First-principles data

Pt2PdNi3 (P3m1)
functional: HSE06 hybrid DFT
calculated energy band gap: 0.0 eV

palladium (Fm3̄m), (311)-oriented surface, film thickness 10.5 Å
functional: r2SCAN+SOC
calculated energy band gap: 0.0 eV
measured: bulk Pd (Fm-3m): band gap 0 eV (a metal, no gap)